{"formula": "HfO₂ (polar orthorhombic Pca2₁) doped with Be on 3.12% of the cation sublattice and charge-balanced by vacancies on 1.56% of O sites", "case": "(111) film at 0% biaxial strain, one quasi-random Hf31BeO63 cell", "xc": "r2SCAN+rVV10", "mean Born effective charge of Be [e]": 1.98, "mean Born effective charge of Hf [e]": 5.19, "mean Born effective charge of O [e]": -2.58}
{"formula": "Cu in place of one Sc atom 4.9 Å below the Al/Sc-terminated Al3Sc(111) surface", "xc": "RPBE on rescaled rev-vdW-DF2 geometries", "remark": "the same calculation in rev-vdW-DF2 missed its lab check on pure metals", "substitution energy (Cu taken from solid Cu, Sc returned to solid Sc) [eV]": 2.35}